Calculated properties

With RPBE + defect scattering theory, we obtain for Li on Ru's site in Ru (P63/mmc) an orientationally averaged specific residual resistivity (dilute limit) of 6.43 μΩ cm per at.%.
Calculations on a single Ti-for-Ni substitution 0.2 Å under the mixed Al–Ni termination of NiAl(110) with rev-vdW-DF2 yield a height of Ti relative to the top atomic plane of the clean surface of 0.25 Å, a displacement Δr of Ti from its nominal lattice site of 0.45 Å, a shortest d(Ti–Al) of 2.63 Å, a shortest d(Ti–Ni) of 2.84 Å, a Bader charge on Ti of 0.79 e and a largest shift in a host atom's position of 0.16 Å.
With PBE0-D3(BJ), we obtain for gaseous Hf(iPr)Cl3 a d(Hf-C), centre to ligand of 2.167 Å, a d(Hf-Cl), centre to ligand of 2.318 Å, a q_IAO of the central Hf of 1.28 e and an atoms-in-molecules (AIM) charge of the central Hf atom of 2.35 e.
Calculations on CaGa intermetallic (Cmcm) (r2SCAN-relaxed structure, a < c < b) with LAK + Boltzmann transport with a constant mean free path (remark: not checked against measurements; the lattice has imaginary phonons at 295 K in one or more functionals) yield a transverse orbital magnetoresistance Δρ/ρ at Bλ = 100 T nm (averaged over three axes) of 0.71 %, a transverse orbital magnetoresistance Δρ/ρ at Bλ = 1000 T nm (averaged over three axes) of 24 %, a longitudinal orbital magnetoresistance Δρ/ρ at Bℓ = 100 T nm, averaged over three axes of 0.19 % and a longitudinal orbital magnetoresistance Δρ/ρ at Bℓ = 1000 T nm, averaged over three axes of 5.2 %.